Calculated properties

Compound  System  Method  Remark  Minimum adsorbate–surface B–Mo distance [angstrom]  Minimum adsorbate–surface H–Mo distance [angstrom]  r_max(B–H), adsorbate-internal bonds [angstrom]
adsorbed BH2 on Mo(110) with preadsorbed O at 10.7 atoms/nm²  1.12 nm² cell  rev-vdW-DF2  the layer rearranges into a higher form than its reference, and a lower one may exist; the layer has a lower arrangement that the search missed  2.14  1.98  1.27